First-principles data

| crystal | case | method | remark | average effective coordination number of Al | avg. bond length (Al) [angstrom] | average atoms-in-molecules (AIM) charge on aluminum [e] | minimum Al–Al separation [angstrom] | shortest Al–V_O distance [angstrom] | average change in bond vectors far from the dopants [angstrom] |
|---|---|---|---|---|---|---|---|---|---|
| freestanding (001)-oriented ZrO2 thin film 6 cation layers thick, cut from the ferroelectric orthorhombic Pca2_1 phase | 1×2 slab, polar c axis, OH⁻ and H⁺ adsorbed on the positive and negative faces respectively (2 each), 2 Al-for-Zr substitution and 1 O vacancy, counts per 53 Å² cell, dopants mid-slab | r2SCAN+rVV10 | not checked against measurements; the doped film is only metastable | 4.4 | 1.829 | 2.50 | 3.84 | 2.19 | 0.15 |